First-principles data

r2SCAN meta-GGA gives tetragonal BaPd<sub>2</sub>Ge<sub>2</sub> (I4/mmm) a magnetization M of 0.00 μ_B/atom.
DFT (PBEsol) predicts that hexagonal InSn<sub>4</sub> (P6/mmm) has a magnetization M of 0.00 μ_B/atom.
r2SCAN+U predicts that monoclinic Cu<sub>2</sub>Ti<sub>2</sub>O<sub>5</sub> (C2/m) has a magnetization M of 0.00 μ_B/atom.
r2SCAN meta-GGA predicts that TiCrOs6B16 (P-6m2) has a magnetization M of 0.00 μ_B/atom.
r2SCAN meta-GGA predicts that trigonal Ba<sub>6</sub>Gd<sub>2</sub>Te<sub>3</sub>O<sub>18</sub> (P-3) (remark: the magnetic order is undecided) has a magnetization M of 0.00 μ_B/atom.
r2SCAN+U predicts that monoclinic Tl<sub>2</sub>AgVO<sub>4</sub> (C2/c) has a magnetization M of 0.00 μ_B/atom.
r2SCAN meta-GGA predicts that orthorhombic Ca<sub>2</sub>AgCuO<sub>4</sub> (Cmce) has a magnetization M of 0.00 μ_B/atom.
HSE06 hybrid DFT predicts that orthorhombic PbSnO<sub>4</sub> (P2<sub>1</sub>2<sub>1</sub>2) has a magnetization M of 0.00 μ_B/atom.
r2SCAN+rVV10 predicts that orthorhombic Li<sub>3</sub>PSe<sub>4</sub> (Pmn2<sub>1</sub>) has a magnetization M of 0.00 μ_B/atom.
r2SCAN meta-GGA predicts that orthorhombic CrMnSi<sub>4</sub> (F222) has a magnetization M of 0.00 μ_B/atom.
rev-vdW-DF2 predicts that Ge9Te (Cmc21) has a magnetization M of 0.00 μ_B/atom.
r2SCAN meta-GGA predicts that monoclinic Li<sub>2</sub>Ba<sub>4</sub>SrGa<sub>2</sub>P<sub>4</sub>H<sub>2</sub>S<sub>2</sub> (P2<sub>1</sub>/c) has a magnetization M of 0.00 μ_B/atom.